| Formula | Case | Functional | Remark | ⁶⁷Zn C_Q [MHz] | Quadrupolar asymmetry |
|---|---|---|---|---|---|
| low-density a-InGaZnO4 (ρ = 5.24 g/cm³) | Zn atom (bonded to 5 O; 2.49 Å from the defect) at interstitial H (charge +1; as a hydroxyl; nearest metals Ga at 2.4 Å, Zn at 2.5 Å, In at 2.9 Å, Zn at 2.9 Å and Zn at 3.0 Å) | DFT (r2SCAN) | such values missed their lab check; a learned potential made the glass; includes a lasting rearrangement of the glass | 14.2 | 0.76 |